Calculated properties

- OH⁻-mediated Si–O bond scission in aqueous SiF₃-OTi(OH)₃ (a molecular model of titanium silicate), microsolvated by 3 extra waters, 1 mol/L etchant, associative route: ωB97M-V/SMD//B3LYP-D4 (remark: this method missed its lab check; includes the metal's uptake of water; the metal may hold too few waters; forms with a further bridge, which can be much lower, were left out) electronic energy of the reactant complex relative to the separated reactants -132.4 kJ/mol, electronic energy of the first transition state relative to the separated reactants (Si-O forms and H transfer) -106.7 kJ/mol, electronic energy of the first intermediate relative to the separated reactants (adduct) -166.2 kJ/mol, electronic energy of the second transition state relative to the separated reactants (Si-O forms) -132.3 kJ/mol, electronic energy of the second intermediate relative to the separated reactants (adduct) -141.1 kJ/mol, electronic energy of the third transition state relative to the separated reactants (H transfer) -138.1 kJ/mol
- 4H-SiC in P63mc, C on Si's site next to Sc on Si's site, 4H polytype, charge 0, spin 1/2, on the hexagonal site of Si and the quasi-cubic site of Si, about Cs symmetry, nucleus: Sc with 4 C at 2.10 to 2.23 Å, part of the defect, 3.0 Å from the atom with the most spin: DD-PBE0 on HSE06 geometries (remark: not checked against measurements; the sign means little, as η is near 1) quadrupole coupling eQVzz/h of ⁴⁵Sc 10.9 MHz
- CuZn in Pm3̄m, (100) surface plane, Zn atom 1.34 Å below the topmost atom on the Cu-terminated side of a relaxed 17.5 Å thick (1×1) slab, other side Zn-terminated, cleaved between planes 1.46 Å apart: r2SCAN meta-GGA outward displacement from the bulk site 0.02 Å, lateral displacement from the bulk site 0.00 Å, Bader charge 0.18 e, shortest Zn-Cu distance 2.459 Å
- GaSb (F-43m) with Ge on 1.56% of the Ga sites (2.7×10²⁰ cm⁻³), periodic array of neutral dopants, at the undoped r2SCAN+rVV10 lattice, no spin-orbit coupling: TASK on r2SCAN geometries (remark: not checked against measurements) number of free electrons per dopant 1
- slab of Pca2_1 Hf₀.₅Zr₀.₅O₂(111) in contact on both sides with the (111) surface of short-circuited rhodium electrodes, 6 cation planes thick, ordered alloy, fcc Rh strained to fit the film, abrupt single-domain model, polarization counted from cubic fluorite, with 1/2 O removed for each outermost cation at its top interface, polarized away from the top interface: r2SCAN+rVV10 (remark: not checked against measurements) shift of the top interface's electron barrier from the stoichiometric interface's -0.27 eV
- m-ZrO₂(1̄11) fluorinated to 18.0 F per nm², reaction Zr* + PEt3(g) → Zr(PEt3)* at a top Zr atom (originally bonded to 6 F; already out on the surface, 6.4 Å from its lattice site), rebuilt surface geometry, in-plane cell area 1.33 nm²: RPBE//r2SCAN+rVV10 (remark: not checked against measurements; a state may be metastable; the surface has many rebuilt forms, and lower ones may exist; the surface is metastable, as it has a lower form) reaction energy of the ligand's uptake -0.25 eV
- vacant Si site near the boundary between Al₂O₃ and a Si(001) substrate, 3.0 Å into the Si from interface 2, the lower (001) face of Si against Al2O3, at a site bonded to 4 Si: HSE06 hybrid DFT (remark: one site in one model) net spin moment (charge state +1) 1 μB, shortest distance across the vacancy, Si-Si (charge state +1) 2.74 Å, largest Hirshfeld spin of one atom, on Si (charge state +1) 0.51 μB
- amorphous phase of Al₂SiO₅, reaction Al-O + H2 → Al-H + H-O of one molecule with one Al-O bond, bond with min. ETS among those tested: PBE0-D3(BJ) on r2SCAN+rVV10 geometries (remark: barely checked against measurements; a learned potential made the glass; probably about 0.2 eV too low, to judge by coupled cluster on molecules; the search is unsure in glasses with a metal) activation barrier (from the molecule's lowest state beside the bond) 0.80 eV